DFT results

Task: estimate the PBEsol on r²SCAN geometries result for V on Zr's site in amorphous Ni50Zr50 (mean over sites) (remark: not checked against measurements; a learned potential made the glass; only 1 site gave a value; sites were chosen for an easy hop of the host's atom).
Answer: binding energy to a neighbouring Zr vacancy (positive if they attract) -0.13 eV and barrier to hop into a neighbouring Zr vacancy 0.68 eV

Task: estimate the PBEsol on r²SCAN geometries result for Au_Zr in a-Zr41Si11N48 (averaged over sites) (remark: not checked against measurements; a learned potential made the glass; some hops differ from the host atom's; only 2 sites gave a value; sites were chosen for an easy hop of the host's atom).
Answer: binding energy to a neighbouring Zr vacancy (positive if they attract) -0.54 eV and activation energy of the vacancy hop relative to Zr's own (barrier difference less binding) -1.81 eV

Task: estimate the PBEsol on r²SCAN geometries result for B_Zr in a-Zr41Si11N48 (averaged over sites) (remark: not checked against measurements; a learned potential made the glass; some hops differ from the host atom's; some hops don't start from their lowest state; sites were chosen for an easy hop of the host's atom).
Answer: binding energy to a neighbouring Zr vacancy (positive if they attract) -0.04 eV and activation energy of the vacancy hop relative to Zr's own (barrier difference less binding) -0.87 eV